Calculated properties

| Formula | Symmetry | Case | Theory | Remark | Result |
|---|---|---|---|---|---|
| InO2PZn2 | I4/mmm | - | GGA-PBEsol | - | N(E) within ~0.2 eV of EF 0.131 states/eV per atom |
| ordered Ba0.5Ca0.5NbO3 | P4/mmm | - | GGA-PBE | doubtful | N(E) within ~0.2 eV of EF 0.250 states/eV per atom |
| C2Ge2HfSi3 | P3m1 | - | LDA | - | N(E) within ~0.2 eV of EF 0.295 states/eV per atom |
| body-centered cubic Mo | - | - | LDA | - | N(E) within ~0.2 eV of EF 0.621 states/eV per atom; average Fermi velocity 8.178 10⁵ m/s |
| CoGa5Tb | P4/mmm | under biaxial strain of +2.4% in the (100) plane | GGA-PBE | - | N(E) within ~0.2 eV of EF 0.954 states/eV per atom; degree of spin polarisation around EF -68.43 %; maximum spin magnetic moment on a single atom 5.728 Bohr magnetons; E(ε) − E(0) 11.12 meV/atom; average in-plane stress (σxx + σyy)/2 (tensile > 0) 4.002 GPa |
| ZrTiBr3Cl3 | P31m | +1% biaxial strain in the (0001) plane, other dimensions held | vdW-DF-C09 | - | N(E) within ~0.2 eV of EF 0.499 states/eV per atom; degree of spin polarisation around EF 77.96 %; maximum spin magnetic moment on a single atom 0.343 Bohr magnetons; E(ε) − E(0) 0.802 meV/atom; average in-plane stress (σxx + σyy)/2 (tensile > 0) 0.462 GPa |
| Co8IrRh | P3m1 | under biaxial strain of +1.5% in the (0001) plane | GGA-PBE | - | N(E) within ~0.2 eV of EF 1.105 states/eV per atom; degree of spin polarisation around EF -36.01 %; maximum spin magnetic moment on a single atom 1.831 Bohr magnetons; E(ε) − E(0) 7.401 meV/atom; average in-plane stress (σxx + σyy)/2 (tensile > 0) 6.596 GPa |
| CoV2S2Se2 | Cm | +1% biaxial strain in the (001) plane | WC | - | N(E) within ~0.2 eV of EF 0.674 states/eV per atom |
| Au2Pt | P63/mmc | - | r²SCAN | - | N(E) within ~0.2 eV of EF 0.465 states/eV per atom |
| NbTe4W | P-6m2 | - | rev-vdW-DF2 | - | N(E) within ~0.2 eV of EF 0.583 states/eV per atom; GH 26.82 GPa; modulus of elasticity (Hill average) 65.75 GPa; C11 108.4 GPa; C12 33.72 GPa; C13 16.39 GPa |
| Au | Fm-3m | - | r2SCAN+D3(BJ) | - | N(E) within ~0.2 eV of EF 0.268 states/eV per atom; average Fermi velocity 14.33 10⁵ m/s |
| rhombohedral Sb | R-3m | +2.4% uniaxial strain along [0001] | GGA-PBE | doubtful: the k-mesh, or the interpolation on it, may be too coarse | N(E) within ~0.2 eV of EF 0.077 states/eV per atom |
| CoCuSn2 | P-3m1 | -1% biaxial strain in the (11-20) plane | GGA-PBEsol | - | N(E) within ~0.2 eV of EF 0.625 states/eV per atom; average Fermi velocity 5.507 10⁵ m/s; E(ε) − E(0) 1.963 meV/atom; average in-plane stress (σxx + σyy)/2 (tensile > 0) -1.645 GPa |
| TaPtS4 | P2/m | at 3 GPa | LDA (VWN) | - | N(E) within ~0.2 eV of EF 0.568 states/eV per atom |
| O6Sr2TiV | P4/mmm | +2.25% [100]/[001] shear strain | GGA-PBEsol | - | N(E) within ~0.2 eV of EF 0.258 states/eV per atom; degree of spin polarisation around EF 34.86 %; maximum spin magnetic moment on a single atom 0.498 Bohr magnetons; E(ε) − E(0) 2.101 meV/atom; shear stress 2.601 GPa |
| FeMnV2 | P4/mmm | - | r²SCAN | doubtful | N(E) within ~0.2 eV of EF 0.728 states/eV per atom; average Fermi velocity 3.058 10⁵ m/s; degree of spin polarisation around EF 42.71 %; maximum spin magnetic moment on a single atom 1.718 Bohr magnetons |
| AuGaH4 | Cmmm | - | PBE+D3(BJ) | - | N(E) within ~0.2 eV of EF 0.029 states/eV per atom |
| CFeMn2Zn | P4/mmm | ε = +1.6% along [001], all other strain components zero | GGA-PBE | - | N(E) within ~0.2 eV of EF 0.743 states/eV per atom; degree of spin polarisation around EF -69.84 %; maximum spin magnetic moment on a single atom 2.383 Bohr magnetons; σ_uniaxial (tensile > 0) 5.427 GPa |
| Co5Pd | R32 | -1% uniaxial strain along [1-100] | GGA-PBEsol | - | N(E) within ~0.2 eV of EF 0.883 states/eV per atom; degree of spin polarisation around EF -67.34 %; maximum spin magnetic moment on a single atom 1.699 Bohr magnetons; E(ε) − E(0) 0.956 meV/atom; σ_uniaxial (tensile > 0) -2.771 GPa |
| As2Ta | I4/mmm | - | rev-vdW-DF2 | - | N(E) within ~0.2 eV of EF 0.469 states/eV per atom; average Fermi velocity 8.683 10⁵ m/s |
| ordered Hf0.25Ti0.75Si | Pm | under biaxial strain of -1.5% in the (001) plane | GGA-PBEsol | - | N(E) within ~0.2 eV of EF 0.303 states/eV per atom |
| TiV | I41/amd | at the lattice parameters of TiNb | GGA-PBE | - | N(E) within ~0.2 eV of EF 1.994 states/eV per atom; degree of spin polarisation around EF -20.55 %; maximum spin magnetic moment on a single atom 1.040 Bohr magnetons |
| NbSTe2Y2 | P-3m1 | at the lattice parameters of Y2SbTe2S | revPBE | - | N(E) within ~0.2 eV of EF 0.924 states/eV per atom |
| Ge2Nb3Si2Zr | Pmm2 | pressure: 12 GPa | GGA-PBE | - | N(E) within ~0.2 eV of EF 0.493 states/eV per atom |
| L12 Co3Nb | Pm-3m | - | GGA-PBE | - | N(E) within ~0.2 eV of EF 0.998 states/eV per atom; average Fermi velocity 2.577 10⁵ m/s |
| Cr2N5Ti3 | C2/m | under biaxial strain of +1.6% in the (010) plane | GGA-PBE | - | N(E) within ~0.2 eV of EF 0.378 states/eV per atom; degree of spin polarisation around EF -9.83 %; maximum spin magnetic moment on a single atom 2.454 Bohr magnetons |
| B3InP4 | P-4m2 | - | GGA-PBE | - | N(E) within ~0.2 eV of EF 0.049 states/eV per atom |
| PtNi3Ga4 | R3 | - | r²SCAN | - | N(E) within ~0.2 eV of EF 0.307 states/eV per atom |
| Ru | Im-3m | - | rSCAN | - | N(E) within ~0.2 eV of EF 1.856 states/eV per atom; average Fermi velocity 3.829 10⁵ m/s |
| ordered Ta0.5Nb0.5MoAs2 | Pm | under biaxial strain of -3.6% in the (001) plane | GGA-PBEsol | - | N(E) within ~0.2 eV of EF 0.552 states/eV per atom |
| BiNiO3 | P4mm | pressure: 6 GPa | LDA | - | N(E) within ~0.2 eV of EF 0.290 states/eV per atom |
| Cd7Pb | P4/mmm | - | GGA-PBE | doubtful | N(E) within ~0.2 eV of EF 0.403 states/eV per atom |